Computed values

* ReH7C2O5 (P-1, no. 2): r2SCAN+rVV10 shifted to the HSE06 gap direct optical absorption onset E_onset at 1 μm⁻¹ 4.83 eV, computed absorption threshold measured from the band-gap energy 0.07 eV, direct optical absorption onset E_onset at 10 μm⁻¹ 4.87 eV, linear absorption coefficient (direct transitions, 589 nm) 0.00 per μm, ideal PCE at 0.5 μm absorber thickness (direct transitions only) 0.0 %